Computed values

r2SCAN meta-GGA gives V_Hg^× in tetragonal HgCr2O4 (mercury chromite) (I4_1/amd) (28-atom supercell) a total magnetic moment per cell of 0.000 μB and a maximum local spin moment of 2.422 μB.

DFT-LDA predicts that Ca substituting for Na in Na2MgH4Se2O10 (P-1) (1 in 4) has a total magnetic moment per cell of 1 μB and a maximum local spin moment of 0.372 μB.

DFT (PBEsol) predicts that Hf substituting for Sc in ScZrRuIn (P4mm) (1 in 8) (remark: doubtful) has a total magnetic moment per cell of 0.240 μB and a maximum local spin moment of 0.018 μB.

DFT (PBEsol) gives Pb substituting for Al in Cd4Al6O12Te (I-43m) (1 in 12) (remark: doubtful: the moment doesn't fit the electron count, so bands are partly filled on this k-mesh) a total magnetic moment per cell of 0.750 μB and a maximum local spin moment of 0.104 μB.

DFT (PBEsol) predicts that In_Ti in trigonal Ti2SnO6 (titanium tin oxide) (P-31m) (sublattice concentration 1/6) (remark: doubtful: the k-mesh, or the interpolation on it, may be too coarse) has a total magnetic moment per cell of 0.927 μB and a maximum local spin moment of 0.072 μB.

r2SCAN meta-GGA predicts that C_N (site 1 of 7) in rhombohedral Ga2Al5N7 (gallium aluminum nitride) (R3m) (doped with 14.3% carbon) (remark: doubtful) has a total magnetic moment per cell of 0.234 μB and a maximum local spin moment of 0.122 μB.

rev-vdW-DF2 predicts that P_O in cubic perovskite barium zirconium oxide (sublattice concentration 1/24) has a total magnetic moment per cell of 1 μB and a maximum local spin moment of 0.305 μB.

r²SCAN+D4 predicts that a neutral Te-on-Zn antisite (next to 2 Se and 2 Te) in Zn4SSeTe2 (Pmm2) (32-atom cell) has a total magnetic moment per cell of 2 μB and a maximum local spin moment of 0.630 μB.

TASK predicts that N_O (3-fold site) in antarcticite (CaH12O6Cl2) (sublattice concentration 1/12) has a total magnetic moment per cell of 0.999 μB and a maximum local spin moment of 0.697 μB.

r2SCAN meta-GGA predicts that Pb_Au in hexagonal KAuTe (potassium gold telluride) (P6_3/mmc) (doped with 12.5% lead) (remark: doubtful: the moment doesn't fit the electron count, so bands are partly filled on this k-mesh) has a total magnetic moment per cell of 0.556 μB and a maximum local spin moment of 0.181 μB.

BEEF-vdW predicts that Ba_Cs in tetragonal CsCl2 (cesium chloride) (I4/mmm) (sublattice concentration 1/10) has a total magnetic moment per cell of 1.001 μB and a maximum local spin moment of 0.387 μB.

r2SCAN meta-GGA predicts that V_Ta^× in rhombohedral Mg2FeTaO6 (magnesium iron tantalum oxide) (R3) (40-atom supercell) (remark: not the ground state) has a total magnetic moment per cell of 15 μB and a maximum local spin moment of 4.001 μB.

DD-r²SCANH predicts that a neutral Ir vacancy in Fr3IrF6 (Fm-3m) (40-atom cell) has a total magnetic moment per cell of 3 μB and a maximum local spin moment of 0.834 μB.

r2SCAN meta-GGA gives Sn_Pt in L12-ordered Fe3Pt (sublattice concentration 1/8) (remark: doubtful) a total magnetic moment per cell of 70.1 μB.

DFT (PBEsol) gives Te substituting for I (3-fold site) in EuI2 (Pbca) (1 in 16) a total magnetic moment per cell of 55 μB and a maximum local spin moment of 6.882 μB.

r²SCAN-L gives Ta substituting for Sc in Sc2ZrCo3 (P4/mmm) (1 in 8) (remark: doubtful) a total magnetic moment per cell of 7.157 μB.

r²SCAN+D3(BJ) predicts that V_K^× (site 1 of 2) in rhombohedral K2NaSbCl6 (R3) (30-atom supercell) has a total magnetic moment per cell of 1 μB and a maximum local spin moment of 0.211 μB.

DFT (PBEsol) predicts that V_S^× in hexagonal LaSF (lanthanum sulfofluoride) (P6_3/mmc) (24-atom supercell) has a total magnetic moment per cell of 0.074 μB and a maximum local spin moment of 0.004 μB.

DFT-LDA predicts that As substituting for Se in Zn3S2Se (P3m1) (1 in 4) (remark: doubtful: the moment doesn't fit the electron count, so bands are partly filled on this k-mesh) has a total magnetic moment per cell of 0.556 μB and a maximum local spin moment of 0.227 μB.

DFT-LDA gives W substituting for Ta in KTaO3 (Pm-3m) (1 in 8) (remark: doubtful) a total magnetic moment per cell of 0.006 μB and a maximum local spin moment of 0.001 μB.

r²SCAN+rVV10 predicts that Ag_Ge in rhombohedral K2MnGeF6 (R-3) (sublattice concentration 1/4) has a total magnetic moment per cell of 19 μB and a maximum local spin moment of 4.301 μB.

rev-vdW-DF2 predicts that Ta substituting for Lu in Lu2Si2O7 (C2/m) (1 in 6) has a total magnetic moment per cell of 1.999 μB and a maximum local spin moment of 1.327 μB.

r2SCAN meta-GGA predicts that C_N (site 1 of 4) in tetragonal In4Ga3N7 (indium gallium nitride) (I-4m2) (doped with 7.14% carbon) (remark: doubtful) has a total magnetic moment per cell of 0.247 μB and a maximum local spin moment of 0.121 μB.

r2SCAN meta-GGA gives V_F^× (site 1 of 3) in monoclinic InCrGaF6 (indium chromium gallium fluoride) (C2) (27-atom supercell) a total magnetic moment per cell of 11 μB and a maximum local spin moment of 3.312 μB.